Computed values

formula, system, method, remark, effective Hubbard correlation energy U of the defect at charge +1 [eV]
arsenic on the gallium site near the Al2O3/arsenic-terminated GaAs(001) interface, "5.2 Å deep in GaAs at the lower interface 2, As-terminated GaAs(001)/Al2O3, 4 As neighbours", TASK, one site in one model; the same calculation in HSE06 missed its lab check, 0.35